1. step in which adsorbed MoF₆ and adsorbed H react to give adsorbed MoF₅ and adsorbed HF on Mo(110): rev-vdW-DF2 (remark: this method puts whole depositions too far uphill; an adsorbed state has a lower form, perhaps behind a barrier) reaction energy at infinite separation of the adsorbed species -0.20 eV
2. formation of AlH* and N(CH₃)₃* from AlH(N(CH₃)₃)* on the (111)-oriented Cu surface: r²SCAN+rVV10//rev-vdW-DF2 (remark: this method puts whole depositions too far uphill) reaction energy at infinite separation of the adsorbed species 0.20 eV
3. Si(001)-(2×1):H surface with SB steps of the nonrebonded type, bare only at the reaction site, reaction Cl* + H* → HCl(g) (recombinative desorption) at two neighbouring atoms of a step's edge (Ge-Cl and Ge-H), 4.73 nm² cell: RPBE//r²SCAN+rVV10 (remark: not checked against measurements; a state with two lone dangling bonds may have a lower, spin-polarized form; its electronic state is in doubt) reaction energy including product desorption 1.79 eV, energy needed to release the adsorbed product into the gas phase -0.06 eV
4. dissociation step *CHC(CH)O → *CHCO + *CH on the (101̄5) facet of Ru: RPBE//rev-vdW-DF2 (remark: not checked against measurements) reaction energy at infinite separation of the adsorbed species -0.58 eV
5. the reaction Al(CH3CH(CH2)CH3)2(N(CH3)2)* → Al(CH3CH(CH2)CH3)2* + N(CH3)2* on Al-terminated Al3Ta(110): optB88-vdW//rev-vdW-DF2 (remark: this method puts whole depositions too far uphill) reaction energy at infinite separation of the adsorbed species 0.23 eV
6. hydroxylated monoclinic ZrO₂(1̄11) with 4.5 bridging OH/nm², reaction O-H* + (O)2Zr(NMe2)2* → (O)3Zr(NMe2)* + HNMe2 (later ligand exchange; following O-H* + Zr(NMe2)4 → O-Zr(NMe2)3* + HNMe2 and then O-H* + O-Zr(NMe2)3* → (O)2Zr(NMe2)2* + HNMe2; the grafted Zr is bonded to four O of the surface), 1.33 nm² cell: r²SCAN+rVV10 (remark: not checked against measurements; the initial surface has a lower form) reaction energy to the separated products at the best site found 0.75 eV
7. reaction Rh(EtCp)* + H* → Rh* + EtCpH* on Rh(211), EtCpH: 1-ethylcyclopentadiene: r²SCAN+rVV10//rev-vdW-DF2 (remark: this method puts whole depositions too far uphill; the slab's lower magnetic state isn't used) reaction energy at infinite separation of the adsorbed species 0.52 eV
8. reaction C2* → 2 C* on Ni-terminated δ-Ni2Si(100) (axes b < a < c): r²SCAN+rVV10//rev-vdW-DF2 (remark: not checked against measurements) reaction energy at infinite separation of the adsorbed species 0.98 eV
9. reaction WCl₆* + Si* → WCl₅* + SiCl* on Si-terminated tetragonal WSi₂(112): rev-vdW-DF2 (remark: this method puts whole depositions too far uphill) reaction energy at infinite separation of the adsorbed species -1.02 eV
10. decomposition of surface-bound CH₃CH(CH₃)NC to surface-bound CH₃CH(CH₂)NC and hydrogen adatom on Ni(111): r²SCAN+rVV10//rev-vdW-DF2 (remark: not checked against measurements) reaction energy at infinite separation of the adsorbed species 0.34 eV
11. the reaction Ir(MeCp)(cod)* + O* → Ir(MeCp)* + cyclo[CH(O)CH2CH2CHCHCH2CH2CH]* on Ir(111), cod: 1,5-cyclooctadiene: optB88-vdW//rev-vdW-DF2 (remark: this method puts whole depositions too far uphill) reaction energy at infinite separation of the adsorbed species -1.79 eV
12. Si(100)-(2×1), with one H on each dimer atom, reaction Si-H* + SiH2I2 → Si-I* + SiH3I, 1.18 nm² cell: rev-vdW-DF2//r²SCAN+rVV10 (remark: not checked against measurements) ΔEr for forming the adsorbed products from the non-interacting reactants -0.53 eV, E(separated products) − E(separated reactants) -0.28 eV, energy cost of desorbing the volatile by-product 0.25 eV
13. amorphous silicon oxyfluoride (SiOF) whose F atomic fraction is 7% (represented by Si₃₆F₈O₆₈), reaction Si-O + NH3 → Si-NH2 + H-O of one molecule with one Si-O bond, mean over 3 typical bonds: PBE0-D3(BJ) on r²SCAN+rVV10 geometries (remark: the same calculation in r2SCAN+rVV10 missed its lab check on reaction energies; the glass is a bond-switching model) energy change on reaction, starting from the free gas and the gas-free glass (negative when favoured) 0.79 eV
14. W(110) with 8.0 O/nm² on the terrace, etch step *WO + *O → WO2(g) (the W is an adatom, and takes O from the terrace), 1.13 nm² cell: rev-vdW-DF2//r²SCAN+rVV10 (remark: not checked against measurements) ΔE to the separated products 5.15 eV, energy of reaction to the adsorbed products, desorption energy not included 0.10 eV, energy of the desorbed gaseous product relative to its adsorbed state 5.04 eV, energy change to the adsorbed product in its lowest-energy binding mode found -0.13 eV, desorption energy of the gaseous product from its lowest adsorbed form found 5.28 eV
15. surface step SiClF(ads) → SiCl(ads) + F(ads) on CsCl-structured RuSi(110) with mixed Ru/Si termination: RPBE//rev-vdW-DF2 (remark: not checked against measurements) reaction energy at infinite separation of the adsorbed species 0.62 eV
16. Al(C₂H₅)I₂(ads) → AlI₂(ads) + C₂H₅(ads) on γ-TiAl(110) with Al termination: RPBE//rev-vdW-DF2 (remark: this method puts whole depositions too far uphill) reaction energy at infinite separation of the adsorbed species 0.05 eV
17. the reaction HN(CH3)2* → N(CH3)2* + H* on Si-terminated TiSi(210) (axes b < c < a): optB88-vdW//rev-vdW-DF2 (remark: not checked against measurements) reaction energy at infinite separation of the adsorbed species 0.35 eV
18. the reaction CH3CH2CH3* → CH3CH2CH2* + H* on Si-terminated HfSi(210) (axes b < c < a): RPBE//rev-vdW-DF2 (remark: not checked against measurements) reaction energy at infinite separation of the adsorbed species 0.91 eV
19. the reaction BN* → B* + N* on Al/Ir-terminated IrAl(110): RPBE//rev-vdW-DF2 (remark: not checked against measurements) reaction energy at infinite separation of the adsorbed species 0.74 eV
20. elementary step SiCl₃N(C(CH₃)(NCH(CH₃)₂))(CH(CH₃)₂)* → SiCl₂N(C(CH₃)(NCH(CH₃)₂))(CH(CH₃)₂)* + Cl* over NiSi₂(111) with Si termination: optB88-vdW//rev-vdW-DF2 (remark: not checked against measurements; a lower, chelated state may have been missed) reaction energy at infinite separation of the adsorbed species -1.09 eV
21. a-TiO₂ with 4.1 OH groups per nm² after chemisorption of Ru(PhEt)(Et-chd) at a surface O-H site to form O-Ru(PhEt)(Et-chd·H)*, reaction Ru(PhEt)(Et-chd·H)* + H2 → RuH(PhEt)(Et-chd·H)* + H* (with that H on an atom that held the fragment), 1.46 nm² cell: r²SCAN+rVV10 (remark: not checked against measurements; a product has no bond to the surface, and might desorb; one patch of a glass that a learned potential made; other bonds change too; the precursor's own reaction is doubtful) ΔEr for forming the adsorbed products from the non-interacting reactants -0.23 eV
22. AlH₃Cl(a) → AlH₃(a) + Cl(a) on the Al-terminated (001) face of θ-CuAl₂: rev-vdW-DF2 (remark: this method puts whole depositions too far uphill) reaction energy at infinite separation of the adsorbed species 0.11 eV
23. the reaction CHCHCCHCH* → CHCHC* + C2H2* on Si-terminated PtSi(011) (axes b < a < c): optB88-vdW//rev-vdW-DF2 (remark: not checked against measurements) reaction energy at infinite separation of the adsorbed species 1.31 eV
24. amorphous Al2O3, reaction Al-O + H2S → Al-SH + H-O of one molecule with one Al-O bond, mean over 3 typical bonds: r²SCAN on r²SCAN+rVV10 geometries (remark: the same calculation in r2SCAN+rVV10 missed its lab check on reaction energies; a learned potential made the glass; the search is unsure in glasses with a metal; many such bonds gave no path; at some sites the attacked bond doesn't fully break; at some sites it includes a lasting rearrangement of the glass) energy change on reaction, starting from the free gas and the gas-free glass (negative when favoured) 3.65 eV
25. the reaction HCHO* → HCO* + H* on Si-terminated IrSi(011) (axes b < a < c): rev-vdW-DF2 (remark: not checked against measurements) reaction energy at infinite separation of the adsorbed species 0.12 eV
26. elementary step HI* + O* → OH* + I* on NbSi₂(101̄2) with Si termination: RPBE//rev-vdW-DF2 (remark: not checked against measurements; the surface itself rearranges) reaction energy at infinite separation of the adsorbed species -1.15 eV
27. reaction Co(Cp)* → Co(cyclo[CCHCHCHCH])* + H* on Si-terminated CoSi2(111) precovered with 2.0 Co(Cp) per nm², 1.49 nm² cell: r²SCAN+rVV10//rev-vdW-DF2 (remark: this method puts whole depositions too far uphill) reaction energy at infinite separation of the adsorbed species 0.28 eV
28. amorphous SiO₂ with 4.1 OH per 100 Å² of surface, reaction O-H* + RuO4 → O-RuO3(OH)* at a full inhibitor layer of octylphosphonic acid (bound by OctPO3H2 + OH* → PC8H18O3* + H2O; 4.1 per nm²), less one molecule per cell,, 1.45 nm² cell: HSE06-D3(BJ)//r²SCAN+rVV10 (remark: not checked against measurements; one patch of a glass that a learned potential made; the reference layer relaxed to a lower form; the slab has a lower form) ΔEr for forming the adsorbed products from the non-interacting reactants 0.81 eV
29. otherwise bare Si₀.₇₅Ge₀.₂₅(001)-2×1 surface, biaxially strained by −1.0% to match the in-plane lattice of Si, reaction H* + H* → H2(g) (recombinative desorption) at the two atoms of one dimer (Ge-H and Ge-H), 2.36 nm² cell: RPBE//r²SCAN+rVV10 (remark: not checked against measurements; one random arrangement of the alloy; other bonds change too; the surface rearranged as it relaxed) reaction energy including product desorption 0.75 eV, E_rxn, adsorbed final state, no desorption 0.78 eV, energy needed to release the adsorbed product into the gas phase -0.03 eV
30. amorphous HfO2 with 6.7 OH per nm², reaction O-H* + WCl5 → O-WCl4* + HCl, 1.19 nm² cell: HSE06-D3(BJ)//r²SCAN+rVV10 (remark: not checked against measurements; one patch of a glass that a learned potential made; other bonds change too) ΔEr for forming the adsorbed products from the non-interacting reactants -2.48 eV, E(separated products) − E(separated reactants) -1.96 eV, energy cost of desorbing the volatile by-product 0.52 eV
31. a-Si₃N₄ with an areal density of 4.3 per nm² for NH₂ and 4.3 per nm² for NH, reaction N-H* + IiPr → N* and (IiPr·H)* (IiPr = 1,3-diisopropylimidazol-2-ylidene), 2.33 nm² cell: rev-vdW-DF2//r²SCAN+rVV10 (remark: not checked against measurements; its edge-sharing tetrahedra may be unusually reactive; one patch of a glass that a learned potential made; the slab has a lower form) ΔEr for forming the adsorbed products from the non-interacting reactants -0.75 eV
32. COOH(ads) → CO₂(ads) + H(ads) on Si-terminated RhSi(011) (MnP type, axes b < a < c): optB88-vdW//rev-vdW-DF2 (remark: not checked against measurements) reaction energy at infinite separation of the adsorbed species -0.29 eV